DFT results

YTh₃P₄ in Pm-3m | r²SCAN | ε2 at 3 eV excluding the intraband (Drude) term 7.0 | ε2 at 5 eV excluding the intraband (Drude) term 10
YPd₅In₂ in I4/mmm | r²SCAN | ε2 at 3 eV excluding the intraband (Drude) term 16 | ε2 at 5 eV excluding the intraband (Drude) term 8.0